DFT results

1. monoclinic HfO2, Y dopant on a Hf site (Y(Hf)): HSE06 Y–O nearest-neighbour bond length for charge +1 2.16 Å, Y displacement from the ideal lattice site, charge state +1 0.18 Å, Y–O nearest-neighbour bond length for charge -1 2.15 Å, Y displacement from the ideal lattice site, charge state -1 0.04 Å